With r2SCAN, we obtain for Sn substituting for Pd in pyrite-type PdN2 (space group Pa-3) (1 in 16) a calculated highest occupied to lowest unoccupied eigenvalue gap of 0.000 eV.
With PBEsol, we obtain for an Au$_{Ni}$ center in HNiOCl (space group Cm) (1/9 substitution) a unit cell dimension a of 5.681 Å, a b-axis lattice constant of 3.308 Å, a cell parameter along the c axis of 5.843 Å, an average distance from the dopant site to its 3 nearest neighbors of 2.284 Å and a ΔV$_{atom}$/V$_{atom}$ of 3.305 %.
Calculations on a neutral Mg$_{Ga}$ center in SrMgGaGe$_{2}$ (space group I-4m2) (25-site supercell) with PBEsol yield a density of states within about 0.4 eV of the Fermi energy of 0.360 states/eV per atom.
Calculations on a neutral O vacancy (site 2 of 8) in Mg3In2SnO8 (space group Cm) (28-atom cell, from the pure elements) with r²SCAN+D3(BJ)-ATM yield a formation energy E$_{f}$ of 4.90 eV.
With r2SCAN, we obtain for the (11-20) surface plane of Cu$_{2}$AsCl (space group P3m1) (10.0 Å slab) a work function Φ of 5.31 eV.
With PBEsol, we obtain for a neutral V$_{Sc}$ center (site 1 of 3) in Sc$_{3}$ZrO$_{6}$ (space group P2$_{1}$/m) (40-atom cell, μ$_{i}$ = μ$_{i}$(pure element)) a formation energy E$_{f}$ of 3.69 eV.
Calculations on the (100) surface plane of LaPdGa$_{2}$Si (space group Imm2) (6.3 Å slab) with HSE06 yield a density of states within about 0.2 eV of the Fermi energy of 0.529 states/eV per atom.
With PBEsol, we obtain for the (110) surface plane of Ti$_{2}$Pd$_{3}$Ag (space group P4/mmm) (8.0 Å slab) an E$_{surf}$ of 1.85 J/m².